Computed values

## PdAu2Ag5 (Pbam)
DFT-LDA results
DOS within ~0.4 eV of E_F: 0.293 states/eV per atom

## La8Ge3AsTe4 (R-3m), Se atom occupying a Te lattice site (site 2 of 2), 1/8 substitution
r²SCAN results
DOS within ~0.4 eV of E_F: 0.239 states/eV per atom

## SrPtGa (P-6m2), Hg atom occupying a Ga lattice site, 1/8 substitution
SCAN results
DOS within ~0.4 eV of E_F: 0.543 states/eV per atom

## Ba2AgZn4Ge3 (P-4m2)
HISS results
DOS within ~0.4 eV of E_F: 0.266 states/eV per atom